[MACE-MPA-0 (machine-learned potential)] FePtNiCu (I-4m2, no. 119): shear modulus (Hill average) = 81.25 GPa, Young's modulus (Hill average) = 214.3 GPa, elastic constant C11 = 249.6 GPa, elastic constant C12 = 157.0 GPa, elastic constant C13 = 170.6 GPa, elastic constant C33 = 291.1 GPa